DFT-r2SCAN gives a (1 0 1)-oriented surface of Ga₈FeY₂ (space group P4/mmm) (terminated by half a plane of Ga, with Ga and Y beneath) a direction-averaged surface stress (tensile positive) of 1.4 N/m.

DFT-r2SCAN predicts that a neutral vacancy on the Ni sublattice (V_Ni) in PdNi₃Si₄ (space group P2₁/m) (site 2e at 0.51 0.25 0.9, Ni-rich) has a formation energy before relaxation of 2.11 eV and a ΔM_net of 0.0 Bohr magnetons.

r2SCAN+U+rVV10 predicts that the (100) surface of Co(OH)2 (space group C2/m) (ending in OH over Co) has a mean surface energy γ of 0.72 J/m2, an occupied surface-state energy referenced to the valence band top of 0.14 eV, an energy separation of unfilled surface states below the conduction-band bottom of 0.66 eV and a mean tensile surface stress averaged over in-plane directions of 1.0 N/m.

r2SCAN with HSE06 band edges gives As on S's site in LaAg3P2S8 (space group C2/c) (site 8f at 0.13 0.05 0.02) a number of unpaired electrons in the +1 charge state of 0.00, a number of unpaired electrons in the 0 charge state of 1 and a number of unpaired electrons in the -1 charge state of 0.00.

r2SCAN+U gives a (0 1 0)-oriented surface of wilhelmkleinite (ZnFe₂As₂O₁₀H₂) (O-terminated, with FeAsO₃H beneath) an occupied surface-state energy referenced to the valence band top of 0.44 eV, an energy separation of unfilled surface states below the conduction-band bottom of 0.50 eV and a direction-averaged surface stress (tensile positive) of 1.1 N/m.

DFT-r2SCAN predicts that the (110) surface of Ru2CrGe (space group Fm-3m) (ending in Ru2CrGe over Ru2CrGe, from the bulk band edges) has an electron affinity of 4.0 eV.

r2SCAN+rVV10 predicts that NbSe2ICl (space group P-1) has a formation energy of -0.9 eV per atom.

DFT-r2SCAN predicts that a neutral vacancy on the Ge sublattice (V_Ge) in Ni3P-type Ta₃Ge (Ge-rich) has a formation energy before relaxation of 4.16 eV and a ΔM_net of 0.0 Bohr magnetons.

DFT-r2SCAN predicts that a (0 0 1)-oriented surface of Ba₄MgC₄N₈F₂ (space group P2₁/c) (BaN₂-terminated, with C beneath) has an occupied surface-state energy referenced to the valence band top of 0.30 eV, an energy separation of unfilled surface states below the conduction-band bottom of 0.56 eV and a direction-averaged surface stress (tensile positive) of 0.1 N/m.

DFT-r2SCAN predicts that the (110) surface of Ag4TeS5 (space group I4/m) (ending in Ag over S, S, Ag and TeS) has a surface energy σ of 0.4 J/m2.

r2SCAN+rVV10 predicts that a random alloy of Pt0.952W0.048Se2 (space group P-3m1) has an alloy formation energy relative to the end members of 20.2 meV per atom, a ΔH_mix/[x(1 − x)] of 1.339 eV per shared site, a volumetric mass density of 9.13 g/cm^3 and a relative excess volume V^E/V_Vegard of 1.0 %.

DFT-r2SCAN gives a (0 1 1)-oriented surface of CuLuSrSe₃ (space group Cmcm) (Cu-terminated, with Se beneath, from the bulk band edges) an ionisation energy of 5.3 eV.

DFT-r2SCAN gives a (1 1 0)-oriented surface of Ga₄Pr₉ (space group I4/m) (Pr-terminated, with Ga beneath) a displacement of surface praseodymium atoms away from the middle of the slab of -0.20 Å.

r2SCAN+U predicts that a (1 1 0)-oriented surface of NiCaSi₂O₆ (space group C2/c) (O-terminated, with Ni beneath) has a calculated band gap at the surface of 3.73 eV.

r2SCAN with HSE06 band edges predicts that Mg on the Y site (Mg_Y) in InY₃O₆ (space group R3̄) (in the growth that favours it most) (remark: further charges may be stable) has a ΔE_f(q = +1) with the Fermi energy at the VBM of 1.56 eV, a ΔE_f(q = 0) with the Fermi energy at the VBM of 2.33 eV and a ΔE_f(q = -1) with the Fermi energy at the VBM of 3.52 eV.

DFT-r2SCAN predicts that a random alloy of CoSn1.5Zr0.5 (space group I4/mcm) has a volume of 18 Å³/atom.

r2SCAN+rVV10 gives a (1 1 0)-oriented surface of Cd₂HgS₃ (space group Cmc2₁) (HgCdS₂-terminated, with Cd₂S₂ beneath, from the bulk band edges) an ionisation energy of 6.0 eV.

r2SCAN+rVV10 with HSE06 band edges gives a vacancy on the Te sublattice (V_Te) in hexagonal Ge₂Sb₂Te₅ (space group P3̄m1) (site 2d at 1/3 2/3 0.41, in the growth that favours it most) (remark: further charges may be stable) a ΔE_f(q = +2) with the Fermi energy at the VBM of 0.92 eV, a ΔE_f(q = +1) with the Fermi energy at the VBM of 1.22 eV and a ΔE_f(q = 0) with the Fermi energy at the VBM of 1.11 eV.

r2SCAN+rVV10 with HSE06 band edges gives Si on the Ga site (Si_Ga) in GaTeCl (space group Pnnm) a number of unpaired electrons in the +1 charge state of 0.00, a number of unpaired electrons in the 0 charge state of 1 and a number of unpaired electrons in the -1 charge state of 0.00.

DFT-r2SCAN gives a substitutionally disordered alloy of Nb₃Te₀.₂₅Bi₀.₇₅ (space group Pm3̄n) a formation energy of -0.1 eV per atom.

DFT-HSE06 gives a (0 1 0)-oriented surface of CoBaN₃ (space group C2/m) (CoBaN3-terminated, with CoBaN3 beneath, from the bulk band edges) an electron affinity of 1.2 eV.

r2SCAN+rVV10 predicts that a substitutionally disordered alloy of W₀.₁₄₃Zr₀.₈₅₇S₂ (space group P3̄m1) has an average magnitude of the local W spin moment (atomic spheres) of 0.30 Bohr magnetons.

DFT-r2SCAN gives Sr and Zr on each other's sites in Sr6ZrO8 (space group Fm-3m) (charge: 0) an energy required to interchange two atoms on nearby lattice sites of 2.39 eV.

DFT-HSE06 gives a complex of Si on the La site and Si on the La site (Si_La–Si_La) in hexagonal La₂O₃ (remark: the host may rearrange around Si_La–Si_La(-2)) a binding energy of the complex (Si_La⁻ + Si_La⁻ -> (Si_La-Si_La)²⁻, positive means attraction) of 0.88 eV.

r2SCAN+rVV10 predicts that a (1 0 2)-oriented surface of In₂CdSiAs₄ (space group I4̄2m) (As-terminated, with CdIn₂SiAs₂ beneath) has a surface energy σ of 0.7 J/m2.

DFT-r2SCAN gives a (101̄0)-oriented surface of TaGa₅La₃O₁₄ (space group P321) (terminated by 2 O, with O beneath and, on the other side, O-terminated, with Ga beneath) a mean surface energy γ of 0.89 J/m2 and a mean tensile surface stress averaged over in-plane directions of 1.4 N/m.

DFT-r2SCAN gives dilute Mg on the Ta site (Mg_Ta) in rock-salt TaC (remark: with a chemical potential of -1.38 eV for the replaced atom) a heat of solution with respect to the pure elemental solute of -0.29 eV.

DFT-HSE06 gives the (001) surface of BiTe2 (space group C2/m) (ending in Te over Bi, from the bulk band edges) an ionisation energy of 4.8 eV.

r2SCAN+U gives the (010) surface of CuMoF6 (space group P-1) (ending in F over F and F) a surface energy σ of 0.2 J/m2.

DFT-r2SCAN gives a (1 1 0)-oriented surface of BeAg₂GeS₄ (space group I4̄) (terminated by half a plane of AgBe, with S beneath) a displacement of surface silver atoms away from the middle of the slab of -0.61 Å and a displacement of surface beryllium atoms away from the middle of the slab of -0.93 Å.

DFT-r2SCAN gives a (0 0 1)-oriented surface of PtNi₂ (space group C2/m) (terminated by half a plane of Ni, with Pt beneath) a work function of 4.8 eV.

DFT-r2SCAN predicts that a (101̄1)-oriented surface of hcp Er (Er-terminated, with Er beneath) has a direction-averaged surface stress (tensile positive) of 0.5 N/m.